crystal & space group & case & method & remark & substitution energy E$_{sub}$ [eV] \\
\hline
hcp Fe & P63/mmc & Ru substituting for Fe, 1 in 36 & MS1 & doubtful: it includes the strain energy of another functional's geometry & -5.58 \\
V$_{3}$B$_{2}$ & #127 & Y at the vanadium position (12-fold site), 1 in every 18 substituted & MACE-MPA-0 (machine-learned potential) & - & 3.55 \\
Fe$_{2}$Co$_{3}$Pt$_{2}$Ni & #5 & B at the Ni position, 1 in every 4 substituted & PBEsol & - & 1.24 \\
As$_{2}$Te$_{3}$ & #2 & Si at the As position, 1 in every 14 substituted & LDA & doubtful: it includes the strain energy of another functional's geometry & 0.36 \\
ordered Hf$_{0.75}$Zr$_{0.25}$S$_{1.25}$Te$_{0.75}$ & #6 & I at the Te position (next to 2 Hf and 1 Zr), 1 in every 6 substituted & r²SCAN+rVV10 & doubtful: it includes the strain energy of another functional's geometry & -0.33 \\
stannite Cu$_{2}$HgGeS$_{4}$ & #121 & Si at the Hg position, 1 in every 4 substituted & PBEsol & - & 0.53 \\
BaTiO$_{3}$ & #20 & Ni at the Ti position (site 1 of 2), 1 in every 6 substituted & HSE06 & - & 8.97 \\
W3Mo5 & Pmm2 & Nb substituting for Mo (site 3 of 5), 1 in 20 & r²SCAN+D3(BJ)-ATM+SOC & doubtful: it includes the strain energy of another functional's geometry & -0.37 \\